ordered Ba0.5Sr0.5Mg2InGa (Amm2, orthorhombic)
functional: r2SCAN+rVV10+SOC
density of states within about 0.2 eV of the Fermi level: 0.482 states/eV per atom

Sn2Hg3Se2Te3 (R3m, rhombohedral)
functional: hybrid DFT (HSE06)
density of states within about 0.2 eV of the Fermi level: 0.226 states/eV per atom